Simulation summary

Neutral V_F in PdSrF6 (R-3, No. 148) (32-atom host supercell, chemical potentials taken from the elemental phases) was studied in r²SCAN+D3(BJ)-ATM (remark: doubtful: it includes the strain energy of another functional's geometry), where its formation energy equals 2.7 eV. Within DFT-LDA, neutral V_In in In3Zr5 (P6_3/mcm, No. 193) (32-site supercell, μ_In at the In-rich limit) (remark: doubtful: it includes the strain energy of another functional's geometry) is found to have a formation energy of 3.3 eV. Neutral Pt_Zr in Pt3Ti2Zr3 (P6_3/mcm, No. 193) (32-atom host supercell, chemical potentials taken from the elemental phases) was studied in HSE06 hybrid DFT (remark: doubtful: it includes the strain energy of another functional's geometry), where its formation energy equals 0.6 eV. Neutral Ca_Pd (next to 8 Ca and 6 Pd) in AuPd4Ca5 (P4/mmm, No. 123) (40-atom host supercell, chemical potentials taken from the elemental phases) was studied in PET-OMAD-S (machine-learned potential), where its formation energy equals 1.9 eV. Within PET-OMat-S (machine-learned potential), neutral La_Y in Ga4YLa3 (P4/mmm, No. 123) (32-atom host supercell, chemical potentials taken from the elemental phases) is found to have a formation energy of 0.1 eV. Within r²SCAN+SOC, neutral In_Ti in InTi3 (Pm-3m, No. 221) (32-site supercell, μ_In at the In-rich limit) (remark: doubtful: it includes the strain energy of another functional's geometry) is found to have a formation energy of -0.1 eV. Within r2SCAN meta-GGA, neutral V_As (site 1 of 7) in Al2GaIn4As7 (Cm, No. 8) (42-atom host supercell, chemical potentials taken from the elemental phases) (remark: doubtful) is found to have a formation energy of 3.4 eV. Neutral P_In in ordered In0.5Ga0.5P0.75As0.25 (Amm2, No. 38) (32-atom host supercell, chemical potentials taken from the elemental phases) was studied in PET-OMat-S (machine-learned potential), where its formation energy equals 2.0 eV.